Calculations on a neutral O vacancy (next to 2 Al and 2 Zr) in Al4ZrTiO10 in Amm2 (48-atom cell) with HISS yield a calculated widest gap near the Fermi level of 3.367 eV and a calculated gap between filled and empty levels of 2.422 eV.
Calculations on a La substitutional on Ta (site 2 of 2) in 1T'-tantalum ditelluride in C2/m (16.7% La doping) with MS-B86bl yield a density of states within about 0.4 eV of the Fermi level of 0.569 states/eV per atom.
Calculations on N substituting for O (5-fold site) in Sr2CrNbO6 in C2/m (1 in 18) with N12 (remark: not the ground state; doubtful: it includes the strain energy of another functional's geometry) yield a substitution energy of 4.16 eV.
Calculations on the (001) surface plane of Ag₂Co₂Cu in C2/m (5.5 Å thick film) with r2SCAN meta-GGA yield a density of states within about 0.2 eV of the Fermi level of 0.556 states/eV per atom, a spin polarisation near the Fermi level of -45.43 % and a largest spin moment on one atom of 2.076 μB.
With HSE06 hybrid DFT, we obtain for a neutral C antisite on the N site in C₂Hf₃N₂Ti in P4/mmm (32-atom supercell) a density of states within about 0.4 eV of the Fermi level of 0.185 states/eV per atom.
With r2SCAN-L, we obtain for Au substituting for Si in β-Y2Si2O7 in C2/m (1 in 6) (remark: doubtful: it includes the strain energy of another functional's geometry) a substitution energy of 11.39 eV.
Calculations on Mg₆Sc₇Zr in Amm2 with GGA-PBEsol yield a formation energy of -0.03 eV per atom.
Calculations on Au₈HfTiZn₆ in Cmmm with BEEF-vdW (remark: doubtful: it includes the strain energy of another functional's geometry) yield a formation energy of -0.20 eV per atom.